CaICl (space group P3m1) | r2SCAN meta-GGA | net magnetic moment 0.00 μB per atom
LaB<sub>2</sub>C<sub>2</sub> (space group P4/mbm) | r2SCAN+rVV10 | net magnetic moment 0.00 μB per atom
Ni<sub>2</sub>In<sub>3</sub> (space group P-3m1) | DFT (PBEsol) | net magnetic moment 0.00 μB per atom
LaIrSi<sub>3</sub> (space group I4mm) | r2SCAN meta-GGA | net magnetic moment 0.00 μB per atom
silver tetrachlorogallate (space group P-42c) | r2SCAN+D4 | net magnetic moment 0.00 μB per atom
Cs<sub>2</sub>Ni<sub>3</sub>S<sub>4</sub> (space group P6<sub>3</sub>/mmc) | r2SCAN meta-GGA | net magnetic moment 0.00 μB per atom
ordered Cs<sub>0.75</sub>Rb<sub>0.25</sub>Ag (space group Im-3m) | r2SCAN+rVV10 | net magnetic moment 0.00 μB per atom
rhombohedral PrOF | r2SCAN+rVV10 (remark: 4f moments left out) | net magnetic moment 0.00 μB per atom